Simulation summary

According to r2SCAN meta-GGA, Ba$_{3}$NSe (Cmcm) has a D$_{calc}$ of 4.81 g/cm^3, a cohesive energy E$_{c}$ of 3.84 eV per atom and a density of states at the Fermi level of 0.219 per eV per atom.
At the r2SCAN meta-GGA level, beta-Tl$_{2}$TeO$_{3}$ shows a D$_{calc}$ of 7.52 g/cm^3 and a cohesive energy E$_{c}$ of 3.48 eV per atom.
At the r²SCAN+rVV10 level, HgZn$_{2}$BeTe$_{4}$ (I$\bar{4}$2m) shows a D$_{calc}$ of 6.32 g/cm^3 and a cohesive energy E$_{c}$ of 2.65 eV per atom.
At the DFT (PBEsol) level, Mg$_{3}$RuIr$_{6}$ZnP$_{6}$ (R$\bar{3}$m) shows a D$_{calc}$ of 10.92 g/cm^3, an E$_{hull}$ (compound itself excluded from the hull) of 31 meV/atom and a density of states at the Fermi level of 0.23 per eV per atom.
At the r²SCAN+rVV10 level, AgZnBeAlTe$_{4}$ (P222) shows a D$_{calc}$ of 5.41 g/cm^3, an E$_{hull}$ (compound itself excluded from the hull) of 43 meV/atom and a cohesive energy E$_{c}$ of 3.22 eV per atom.
At the r2SCAN meta-GGA level, Sc$_{2}$ZrNi$_{4}$Si$_{4}$ (Immm) shows a D$_{calc}$ of 5.68 g/cm^3, an E$_{hull}$ (compound itself excluded from the hull) of -3 meV/atom, a cohesive energy E$_{c}$ of 5.52 eV per atom and a density of states at the Fermi level of 0.52 per eV per atom.
According to r2SCAN meta-GGA, ScMnP (Pnma) has a D$_{calc}$ of 4.73 g/cm^3, an E$_{hull}$ (compound itself excluded from the hull) of 26 meV/atom, a cohesive energy E$_{c}$ of 4.65 eV per atom and a density of states at the Fermi level of 0.26 per eV per atom.
According to r2SCAN meta-GGA, GdAg$_{24}$InAl$_{6}$F$_{48}$ (P$\bar{1}$) has a D$_{calc}$ of 6.06 g/cm^3, an E$_{hull}$ (compound itself excluded from the hull) of 16 meV/atom and a cohesive energy E$_{c}$ of 3.96 eV per atom.
According to r²SCAN+D4, Zr$_{3}$Bi$_{2}$P$_{2}$ (R$\bar{3}$m) has a D$_{calc}$ of 7.58 g/cm^3, an E$_{hull}$ (compound itself excluded from the hull) of 97 meV/atom and a density of states at the Fermi level of 0.62 per eV per atom.
According to r2SCAN meta-GGA, HfNbO3N (P21) has a D$_{calc}$ of 8.23 g/cm^3, an E$_{hull}$ (compound itself excluded from the hull) of 54 meV/atom and a cohesive energy E$_{c}$ of 7.19 eV per atom.
At the r2SCAN meta-GGA level, Li$_{2}$Mg$_{5}$N$_{4}$ (I$\bar{4}$2m) shows a D$_{calc}$ of 2.57 g/cm^3, an E$_{hull}$ (compound itself excluded from the hull) of 74 meV/atom and a cohesive energy E$_{c}$ of 3.58 eV per atom.
According to r2SCAN meta-GGA, Mn$_{4}$Sn$_{3}$ (Pnma) has a D$_{calc}$ of 7.00 g/cm^3, an E$_{hull}$ (compound itself excluded from the hull) of 9 meV/atom, a cohesive energy E$_{c}$ of 3.29 eV per atom and a density of states at the Fermi level of 0.47 per eV per atom.
According to r2SCAN meta-GGA, HfSnO$_{4}$ (Amm2) has a D$_{calc}$ of 8.10 g/cm^3 and a cohesive energy E$_{c}$ of 6.31 eV per atom.
According to r²SCAN+rVV10, Cs2Cu3Au3S4 (P-3m1) has a D$_{calc}$ of 6.02 g/cm^3 and an E$_{hull}$ (compound itself excluded from the hull) of 28 meV/atom.
According to r²SCAN+rVV10, Cs$_{2}$NaTaTe$_{4}$ (P$\bar{1}$) has a D$_{calc}$ of 4.74 g/cm^3, an E$_{hull}$ (compound itself excluded from the hull) of 37 meV/atom and a cohesive energy E$_{c}$ of 3.56 eV per atom.
According to r2SCAN meta-GGA, Ba2ZnP2 (Ibam) has a D$_{calc}$ of 4.65 g/cm^3, an E$_{hull}$ (compound itself excluded from the hull) of -53 meV/atom and a cohesive energy E$_{c}$ of 3.57 eV per atom.
At the r²SCAN+rVV10 level, CdSc$_{2}$S$_{4}$ thiospinel shows a D$_{calc}$ of 3.55 g/cm^3, an E$_{hull}$ (compound itself excluded from the hull) of -22 meV/atom and a cohesive energy E$_{c}$ of 4.98 eV per atom.
At the HSE06 hybrid DFT level, Ru$_{2}$TiGe (P4/mmm) shows a D$_{calc}$ of 9.83 g/cm^3 and an E$_{hull}$ (compound itself excluded from the hull) of 109 meV/atom.
At the r2SCAN meta-GGA level, ThPt$_{3}$Be$_{2}$ (P6/mmm) shows a D$_{calc}$ of 14.93 g/cm^3, an E$_{hull}$ (compound itself excluded from the hull) of 8 meV/atom, a cohesive energy E$_{c}$ of 6.09 eV per atom and a density of states at the Fermi level of 0.38 per eV per atom.
According to r²SCAN+rVV10, Gd$_{3}$Ir (Pnma) has a D$_{calc}$ of 10.05 g/cm^3, an E$_{hull}$ (compound itself excluded from the hull) of 6 meV/atom, a cohesive energy E$_{c}$ of 5.63 eV per atom and a density of states at the Fermi level of 0.79 per eV per atom.
According to r2SCAN meta-GGA, Pd5As (C2/m) has a D$_{calc}$ of 11.12 g/cm^3, an E$_{hull}$ (compound itself excluded from the hull) of -17 meV/atom, a cohesive energy E$_{c}$ of 4.17 eV per atom and a density of states at the Fermi level of 0.49 per eV per atom. When Pd5As (monoclinic) is measured, the density is 11.37 g/cm³ (single crystal, calculated from X-ray cell, X-ray diffraction).
According to r2SCAN meta-GGA, LaBiOS2 (P21/m) has a D$_{calc}$ of 6.08 g/cm^3, an E$_{hull}$ (compound itself excluded from the hull) of -7 meV/atom and a cohesive energy E$_{c}$ of 4.94 eV per atom.
At the r2SCAN meta-GGA level, AlO(OH) (I4/m) shows a D$_{calc}$ of 2.83 g/cm^3, an E$_{hull}$ (compound itself excluded from the hull) of 70 meV/atom and a cohesive energy E$_{c}$ of 5.33 eV per atom. Experimentally, AlO(OH) (diaspore, Pnma) has a density of 3.4 g/cm³.
According to r2SCAN meta-GGA, YSc$_{3}$O$_{6}$ (Ia$\bar{3}$) has a D$_{calc}$ of 4.21 g/cm^3, an E$_{hull}$ (compound itself excluded from the hull) of 33 meV/atom and a cohesive energy E$_{c}$ of 7.15 eV per atom.
At the r2SCAN meta-GGA level, RhPt2P6 (Pbca) shows a D$_{calc}$ of 8.07 g/cm^3, an E$_{hull}$ (compound itself excluded from the hull) of 53 meV/atom, a cohesive energy E$_{c}$ of 4.84 eV per atom and a density of states at the Fermi level of 0.41 per eV per atom.
At the r2SCAN meta-GGA level, Pb$_{2}$Y$_{2}$O$_{7}$ (Fd$\bar{3}$m) shows a D$_{calc}$ of 7.71 g/cm^3, an E$_{hull}$ (compound itself excluded from the hull) of -35 meV/atom and a cohesive energy E$_{c}$ of 5.39 eV per atom.
At the r2SCAN meta-GGA level, K2ZnCoO4 (Pc) shows a D$_{calc}$ of 3.54 g/cm^3, an E$_{hull}$ (compound itself excluded from the hull) of 51 meV/atom and a cohesive energy E$_{c}$ of 3.89 eV per atom.
At the r2SCAN meta-GGA level, Ti$_{6}$Fe$_{5}$In$_{2}$ (Cmmm) shows a D$_{calc}$ of 6.65 g/cm^3, an E$_{hull}$ (compound itself excluded from the hull) of 50 meV/atom, a cohesive energy E$_{c}$ of 4.51 eV per atom and a density of states at the Fermi level of 0.64 per eV per atom.
At the r²SCAN+U level, Zn2Ni3O8 (R-3m) shows a D$_{calc}$ of 5.62 g/cm^3 and an E$_{hull}$ (compound itself excluded from the hull) of 202 meV/atom.
According to r2SCAN meta-GGA, MoIr$_{2}$ (Cmcm) has a D$_{calc}$ of 18.35 g/cm^3, an E$_{hull}$ (compound itself excluded from the hull) of -11 meV/atom, a cohesive energy E$_{c}$ of 6.99 eV per atom and a density of states at the Fermi level of 0.54 per eV per atom.
At the r2SCAN meta-GGA level, Hf5S8 (R-3m) shows a D$_{calc}$ of 7.20 g/cm^3, an E$_{hull}$ (compound itself excluded from the hull) of -5 meV/atom, a cohesive energy E$_{c}$ of 6.04 eV per atom and a density of states at the Fermi level of 0.31 per eV per atom.
At the r²SCANh level, CaLaO$_{2}$ (R$\bar{3}$m) shows a D$_{calc}$ of 5.71 g/cm^3 and an E$_{hull}$ (compound itself excluded from the hull) of 107 meV/atom.